First-principles data

| Compound | Space group | Functional | Theoretical bandgap [eV] |
|---|---|---|---|
| As2Cu3Mn3Sb | P-62m | r2SCAN | 0.00 |